Simulation summary

r²SCAN predicts that ZrGaSn (Cmcm) has an elastic constant (C44) of 67.0 GPa, an elastic constant (C55) of 102 GPa and an elastic constant (C66) of 68.3 GPa.
r2SCAN+rVV10 gives beta-As2Te3 an elastic constant (C11) of 96.7 GPa, an elastic constant (C12) of 21.7 GPa, an elastic constant (C13) of 19.2 GPa, an elastic constant (C33) of 31.7 GPa, an elastic constant (C44) of 18.9 GPa and an elastic constant (C14) of -10.1 GPa.
r²SCAN gives TaAu5 (P4/mmm) an elastic constant (C11) of 205 GPa, an elastic constant (C12) of 143 GPa, an elastic constant (C13) of 153 GPa, an elastic constant (C33) of 189 GPa, an elastic constant (C44) of 43.4 GPa and an elastic constant (C66) of 27.0 GPa.
r²SCAN gives Zr3TiN (Pm-3m) an elastic constant (C11) of 230 GPa, an elastic constant (C12) of 95.8 GPa and an elastic constant (C44) of 88.6 GPa.
r²SCAN predicts that Mg2RhAu (P4/mmm) has an elastic constant (C11) of 187 GPa, an elastic constant (C12) of 66.2 GPa, an elastic constant (C13) of 96.4 GPa, an elastic constant (C33) of 140 GPa, an elastic constant (C44) of 78.1 GPa and an elastic constant (C66) of 59.7 GPa.
r²SCAN gives La5YMg6 (Cmmm) an elastic constant (C44) of 36.4 GPa, an elastic constant (C55) of 36.8 GPa and an elastic constant (C66) of 9.4 GPa.
r²SCAN gives Ru(TeO3)2 (P2_1/c) an elastic constant (C11) of 119 GPa, an elastic constant (C12) of 20.1 GPa, an elastic constant (C13) of 15.9 GPa, an elastic constant (C22) of 31.4 GPa, an elastic constant (C23) of 25.6 GPa and an elastic constant (C33) of 41.9 GPa.
r2SCAN+U gives Cr4OF11 (P1) an elastic constant (C45) of -1.5 GPa, an elastic constant (C46) of 0.1 GPa and an elastic constant (C56) of -4.7 GPa.
r²SCAN gives Nd2Co12P7 (P-6) an elastic constant (C11) of 343 GPa, an elastic constant (C12) of 134 GPa, an elastic constant (C13) of 117 GPa, an elastic constant (C33) of 302 GPa and an elastic constant (C44) of 108 GPa.
r²SCAN predicts that BaNiIn3 (I4mm) has an elastic constant (C11) of 91.6 GPa, an elastic constant (C12) of 20.3 GPa, an elastic constant (C13) of 45.7 GPa, an elastic constant (C33) of 79.2 GPa, an elastic constant (C44) of 28.7 GPa and an elastic constant (C66) of 24.3 GPa.
r²SCAN predicts that Ca4PdN (C2/c) has an elastic constant (C46) of 1.6 GPa.
r²SCAN predicts that Sr2Cu2O5 (Pbam) has an elastic constant (C11) of 189 GPa, an elastic constant (C12) of 74.3 GPa, an elastic constant (C13) of 91.5 GPa, an elastic constant (C22) of 184 GPa, an elastic constant (C23) of 101 GPa and an elastic constant (C33) of 236 GPa.